trigonal Sr2Mg6Sn3 in P31m, neutral Sn_Sr, 33 atoms per supercell by DFT (PBEsol) => DOS near E_F (about ±0.4 eV) 0.353 states/eV per atom
trigonal TiMnTe4 in P-3m1, P_Te (next to 3 Ti), 1 of 16 replaced by r2SCAN+rVV10 => DOS near E_F (about ±0.4 eV) 0.388 states/eV per atom, spin polarization near E_F 38.08 %, net spin magnetic moment per cell 11.79 μB, largest on-site spin moment 3.667 μB
Ag4Zn5 in I4/mmm, Ni substituting for Zn (next to 4 Ag and 8 Zn), 1 in 15 by r2SCAN+rVV10 => DOS near E_F (about ±0.4 eV) 0.274 states/eV per atom
trigonal NbWTe4 in P-3m1, Bi_W, 1 of 6 replaced by r2SCAN-L => DOS near E_F (about ±0.4 eV) 0.586 states/eV per atom
tetragonal Ba2Mg3AlGe4 in P-4m2, As_Ge (site 1 of 3), x_As = 12.5% by DFT (r2SCAN) => DOS near E_F (about ±0.4 eV) 0.189 states/eV per atom
tetragonal Ti6RuCu5 in P4mm, neutral V_Cu (site 3 of 5), 48 atoms per supercell by DFT (r2SCAN) => DOS near E_F (about ±0.4 eV) 0.686 states/eV per atom
tetragonal HfRuPdGa in I-4m2, neutral Ga_Pd, 32 atoms per supercell by DFT (PBEsol) => DOS near E_F (about ±0.4 eV) 0.408 states/eV per atom
triclinic Zr3Nb5C4N4 in P1, neutral V_Zr (next to 4 C and 2 N), 32 atoms per supercell by DFT (r2SCAN) => DOS near E_F (about ±0.4 eV) 0.331 states/eV per atom